Calculated properties

In experiments on Cd1 Cs1 Nd1 Te3 (Cmcm), the density is 5.596 g/cm³ (orthorhombic, X-ray density).
Task: estimate the r2SCAN+rVV10 result for Cd1 Cs1 Nd1 Te3 [No. 63].
Answer: density 5.56 g/cm³ and energy above competing phases -22 meV/atom

Q: What does RPBE give for the (100) Ag2 S1 Sn1 Te2 surface [No. 36]?
A: The adsorption energy of H by RPBE is 0.63 eV.

Task: estimate the DFT (r2SCAN) result for the (0001) Al1 Fe5 Mn2 surface [No. 166].
Answer: surface energy 2.26 J/m2

Task: estimate the hybrid DFT (HSE06) result for Ba2MgTeO6 [Fm-3m].
Answer: theoretical band gap 4.10 eV

Task: estimate the r2SCAN+U, scaled to measurement result for Ca4 O5 Zn1 [No. 166] (ion: Mn2+, site: Ca).
Answer: energy of Mn²⁺'s emission from r2SCAN+U 1.755 eV

Task: estimate the r2SCAN+rVV10 result for the (11-1) Bi2 K3 surface [No. 15].
Answer: work function 2.68 eV

Q: What does DFT (r2SCAN) give for B4 Co1 Mn3 [No. 6]?
A: The shear modulus is 176 GPa and the Young's modulus is 430 GPa.

Q: What does DFT (r2SCAN) give for the (102) N1 Nb3 surface [No. 62]?
A: The surface energy is 2.44 J/m2.

Task: estimate the DFT (PBEsol) result for Bi8 Ca8 Cl48 K7 Mg1 [No. 1].
Answer: theoretical band gap 0.77 eV

Q: What does the study of a defect (r2SCAN, against HSE06's band edges, with one trapped carrier's self-interaction removed) give for W_V in gallium vanadate [No. 82]?
A: The defect's formation energy in mid-gap, under the growth that favours it is 0.44 eV.

Task: estimate the DFT (r2SCAN) result for Fe [Im-3m] (no spin).
Answer: formation energy 1.05 eV/atom

Q: What does DFT (r2SCAN) give for the (011) Ca32 Hf1 N32 Ti7 surface [No. 1]?
A: The surface energy is 1.14 J/m2.